Simulation summary

## amorphous Si3N4 with 4.3 NH2 and 4.3 NH per nm², reaction N-H* + HfCp(NMe2)3 → N-Hf(C5H5)(NMe2)2* + HNMe2 (HfCp(NMe2)3 = (cyclopentadienyl)tris(dimethylamido)hafnium) at a full inhibitor layer of 2,2,6,6-tetramethyl-3,5-heptanedione (enol) (bound by Hthd + NH2* → C11H19O2* + NH3; 1.7 per nm²), 1.16 nm² cell, gas at 10 Pa
transition-state theory on HSE06-D3(BJ)//r²SCAN+rVV10 results
remark: not checked against measurements; from a constrained structure, not a true saddle; its edge-sharing tetrahedra may be unusually reactive; one patch of a glass that a learned potential made; the slab has a lower form; with estimated vibrations
Arrhenius parameter E_a for the rate constant from the adsorbed state at 250 °C: 7.27 eV
log10 of the forward rate constant from the adsorbed state (s⁻¹) at 250 °C: -59.0
log10 of the fraction of impinging molecules that react at 250 °C: -72.0